{"compound": "otherwise H-terminated Si(001)-(2×1)", "system": "reaction SiH2* → Si* + H2(g) (elimination from an adsorbed fragment; the group's H leaves with one of its own H atoms) bridging the two atoms of one dimer (Si and Si), slab model with a 2.36 nm² lateral cell", "method": "rev-vdW-DF2//r²SCAN+rVV10", "remark": "not checked against measurements; a higher saddle may lie on the way", "activation barrier [eV]": 1.80, "reverse barrier (from an intermediate) [eV]": 1.20}
{"compound": "a-SiO2 (4.1 OH/nm²)", "system": "reaction OH* + Hhfac → hfac* + H2O (Hhfac = hexafluoroacetylacetone (enol)), 1.45 nm² of surface per supercell", "method": "rev-vdW-DF2//r²SCAN+rVV10", "remark": "r2SCAN+rVV10 missed its lab check on barriers; one patch of a glass that a learned potential made; the slab has a lower form", "activation barrier (from the adsorbed state) [eV]": 1.18, "transition-state energy (relative to the separated reactants) [eV]": 0.39}